DFT results

## germanium, Bi–vacancy pair, lowest-energy structure taken separately for each charge
HSE06 hybrid DFT results
remark: the spin is unsure
formation enthalpy change ΔHf of the defect (q = -1, EF = E_VBM) at -1.5% hydrostatic volumetric strain: -40 meV
formation enthalpy change ΔHf of the defect (q = -1, EF = E_VBM) at +1.5% hydrostatic volumetric strain: 25 meV
ΔEf at -2% biaxial strain in the (001) plane, lowest-energy defect orientation, q = -1, EF = E_VBM: -291 meV
ΔEf at +2% biaxial strain in the (001) plane, lowest-energy defect orientation, q = -1, EF = E_VBM: -211 meV
ΔE_form (-1% strain, uniaxial stress ∥ [110], q = -1, EF at VBM, most stable orientation): -104 meV
ΔE_form (+1% strain, uniaxial stress ∥ [110], q = -1, EF at VBM, most stable orientation): -50 meV

## magnesia, substitutional N on the O site adjacent to substitutional Ga on the Mg site, lowest-energy structure taken separately for each charge
HSE06 hybrid DFT results
remark: the pair may not be bound; the supercell may bias an open shell's anisotropy; not checked against measurements
formation enthalpy change ΔHf of the defect (q = +2, EF = E_VBM) at -1.5% hydrostatic volumetric strain: 85 meV
formation enthalpy change ΔHf of the defect (q = +2, EF = E_VBM) at +1.5% hydrostatic volumetric strain: -83 meV
ΔEf at -2% biaxial strain in the (001) plane, lowest-energy defect orientation, q = +2, EF = E_VBM: 239 meV
ΔEf at +2% biaxial strain in the (001) plane, lowest-energy defect orientation, q = +2, EF = E_VBM: -145 meV
ΔE_form (-1% strain, uniaxial stress ∥ [110], q = +2, EF at VBM, most stable orientation): 84 meV
ΔE_form (+1% strain, uniaxial stress ∥ [110], q = +2, EF at VBM, most stable orientation): 43 meV